Calculated properties

We ran ωB97M-V//r2SCAN+rVV10 on the reaction Si-H* + AlMe3 → Si-AlMe2* + CH4 (ligand exchange on a hydrogen-ended surface) on Si(100)-2×1 with both atoms of every dimer capped by a single H (A = 1.18 nm² per surface cell) (remark: not checked against measurements) and found that its activation energy from the adsorbed state is 1.25 eV, its TS energy vs. separated reactants is 0.71 eV, its reverse reaction barrier relative to the adsorbed product state is 1.59 eV and its overall reaction barrier, maximum energy rise from any state to a subsequent state, including product desorption is 1.25 eV. We ran rev-vdW-DF2//r2SCAN+rVV10 on the reaction RuCpEt(CO)2 → Ru(C5H5)Et(CO)* + CO (RuCpEt(CO)2 = dicarbonyl(cyclopentadienyl)(ethyl)ruthenium) on methylated amorphous SiO2 (a model of SiOCH), with 2.8 Si-CH3 and 1.4 OH per nm² (1.45 nm² cell) (remark: r2SCAN+rVV10 missed its lab check on barriers; one patch of a glass that a learned potential made; the slab may have a lower form) and found that its activation barrier from the adsorbed state is 2.09 eV and its apparent activation energy relative to the separated reactants is 1.39 eV.